Calculated properties

[harmonic transition-state theory on optB88-vdW//rev-vdW-DF2] reaction dmap* → CH3N(CH3)CH2C(CH3)O* + H* on Al/Ni-terminated NiAl(110) precovered with 2.4 dmap per nm², 1.64 nm² cell, dmap: 1-dimethylamino-2-propoxide (remark: the same calculation in rev-vdW-DF2 missed its lab check on clean surfaces' barriers; the layer rearranges into a higher form than its reference, and a lower one may exist; the layer has a lower arrangement that the search missed): log10 of the forward rate constant in s⁻¹ (200 °C) = 1.3, log10 of the forward rate constant in s⁻¹ (300 °C) = 3.1, log10 of the forward rate constant in s⁻¹ (400 °C) = 4.4
[harmonic transition-state theory on rev-vdW-DF2] Mo(C₆H₆)(CO)₃* dissociation into Mo(CO)₃* and C₆H₆* on H-precovered Mo(110) (11.4 H/nm²), 1.75 nm² surface supercell (remark: this method missed its lab check on clean surfaces' barriers; the surface itself rearranges; only an estimate, as no saddle converged; may be too fast, as any rise to the separated fragments isn't counted): log10 of the forward rate constant in s⁻¹ (200 °C) = -32.7, log10 of the forward rate constant in s⁻¹ (300 °C) = -24.6, log10 of the forward rate constant in s⁻¹ (400 °C) = -18.9, log10 of the reaction probability per collision from the gas (300 °C, if the layer doesn't block it) = -5.4
[harmonic transition-state theory on RPBE//rev-vdW-DF2] reaction AlH3(N(CH3)3)* → AlH2(N(CH3)3)* + H* on Al-terminated RuAl(100) precovered with 5.6 Cl per nm², supercell area of 1.07 nm² (remark: the search may have missed a lower arrangement of the layer; may be too fast, as any rise to the separated fragments isn't counted): log10 of the forward rate constant in s⁻¹ (200 °C) = 5.4, log10 of the forward rate constant in s⁻¹ (300 °C) = 6.7, log10 of the forward rate constant in s⁻¹ (400 °C) = 7.6
[harmonic transition-state theory on r²SCAN+rVV10//rev-vdW-DF2] the reaction Hf(NH2)CpCl3* → Hf(NH2)CpCl2* + Cl* on Hf/N-terminated HfN(100) (remark: the same calculation in rev-vdW-DF2 missed its lab check on barriers): log10 of the forward rate constant in s⁻¹ (200 °C) = 7.5, log10 of the forward rate constant in s⁻¹ (300 °C) = 8.3, log10 of the forward rate constant in s⁻¹ (400 °C) = 8.9, log10 of the backward rate constant in s⁻¹ (300 °C, per site at unit coverages) = 2.0
[harmonic transition-state theory on optB88-vdW//rev-vdW-DF2] reaction Co(CH3NC(CH3)NCH2)* → Co* + CH3NC(CH3)NCH2* on Co/Si-terminated CoSi2(110) (remark: the same calculation in rev-vdW-DF2 missed its lab check on barriers; an earlier saddle may be higher): log10 of the forward rate constant in s⁻¹ (200 °C) = 9.9, log10 of the forward rate constant in s⁻¹ (300 °C) = 10.5, log10 of the forward rate constant in s⁻¹ (400 °C) = 10.9, log10 of the backward rate constant in s⁻¹ (300 °C, per site at unit coverages) = 4.0
[harmonic transition-state theory on optB88-vdW//rev-vdW-DF2] reaction Ru(CH2CHCHCH2)(PhEt)* → Ru(CH2CHCCH2)(PhEt)* + H* on Ru(10-15) precovered with 5.9 NH per nm², 1.69 nm² cell, PhEt: ethylbenzene (remark: the same calculation in rev-vdW-DF2 missed its lab check on clean surfaces' barriers; the layer rearranges into a higher form than its reference, and a lower one may exist; the search may have missed a lower arrangement of the layer; may be too fast, as any rise to the separated fragments isn't counted): log10 of the forward rate constant in s⁻¹ (200 °C) = -3.4, log10 of the forward rate constant in s⁻¹ (300 °C) = -0.4, log10 of the forward rate constant in s⁻¹ (400 °C) = 1.7, log10 of the reaction probability per collision from the gas (300 °C, if the layer doesn't block it) = 0.0
[harmonic transition-state theory on r²SCAN+rVV10//rev-vdW-DF2] elementary step HCOOH* → COOH* + H* on PF3-covered Ir(111) with 2.9 preadsorbed PF3 per nm², supercell area of 1.03 nm² (remark: the same calculation in rev-vdW-DF2 missed its lab check on clean surfaces' barriers): log10 of the forward rate constant in s⁻¹ (200 °C) = 6.7, log10 of the forward rate constant in s⁻¹ (300 °C) = 7.7, log10 of the forward rate constant in s⁻¹ (400 °C) = 8.4, log10 of the backward rate constant in s⁻¹ (300 °C, per site at unit coverages) = -0.1
[harmonic transition-state theory on optB88-vdW//rev-vdW-DF2] H2O(ad) → OH(ad) + H(ad) on Cp/Rh(111) (Cp precoverage 1.9 × 10¹⁴ cm⁻²), supercell area of 1.57 nm² (remark: the same calculation in rev-vdW-DF2 missed its lab check on clean surfaces' barriers): log10 of the forward rate constant in s⁻¹ (200 °C) = 4.7, log10 of the forward rate constant in s⁻¹ (300 °C) = 5.9, log10 of the forward rate constant in s⁻¹ (400 °C) = 6.7, log10 of the backward rate constant in s⁻¹ (300 °C, per site at unit coverages) = 6.7, log10 of the reaction probability per collision from the gas (300 °C, if the layer doesn't block it) = -4.5